First-principles data

crystal  symmetry  observed  functional  formation energy [eV per atom]
cohenite (Fe3C)  -  formation enthalpy 24.996 kJ/mol (298 K)  PBE0  0.2
A15 Nb3Ir  -  -  r2SCAN+D3  -0.5
chalcopyrite CdGeP2  I-42d  formation enthalpy -97.2 kJ/mol  SCAN  -0.1
AlI3  P21/c  formation enthalpy -313.8 kJ/mol (298 K)  vdW-DF2  -0.7